DFT results

| Compound | Case | Method | Remark | ¹⁷O C_Q [MHz] |
|---|---|---|---|---|
| a-InGaZnO$_4$ (low density, 5.53 g/cc) | O atom (bonded to 2 In and 2 Zn at 1.92 to 2.21 Å), pristine structure from quench run 7 | LAK on r2SCAN geometries | such values missed their lab check; a learned potential made the glass | -1.11 |